First-principles data

Task: estimate the HSE06 hybrid DFT result for a molecule of N2 occupying an interstice in an amorphous oxide of In and Zn in the atomic ratio 1:3 (Fermi level at the conduction band minimum, against N2 gas) (remark: a learned potential made the glass; not checked against measurements; without dispersion).
Answer: standard deviation of the energy of formation at charge 0 across sites neighbouring voids 0.47 eV

Task: estimate the r2SCAN meta-GGA result for the O2 interstitial in melt-quenched amorphous InGaZnO4 (quench rate: 3 K/ps) (Fermi level at the conduction band minimum, against O2 gas) (remark: a learned potential made the glass; not checked against measurements, and a related check on crystals missed; without dispersion).
Answer: standard deviation of the energy of formation at charge 0 across sites neighbouring voids 0.15 eV, standard deviation of the energy of formation at charge -1 across sites neighbouring voids 0.17 eV and standard deviation of the energy of formation at charge -2 across sites neighbouring voids 0.28 eV